Simulation summary

Within DFT-PBE, Al$_3$Pt$_4$Rh (space group Pbam) is found to have a volume of 14.6 Å³/atom.